Ni2RhPd [I4/mmm] was studied in r2SCAN, where its principal EFG component Vzz at the Pd site equals 0.93 ×10²¹ V/m², its EFG asymmetry parameter η at the Pd site equals 0.00, its Pd quadrupolar coupling constant CQ (absolute value) equals 14.9 MHz and its max. NQR freq. (Pd) equals 4.47 MHz.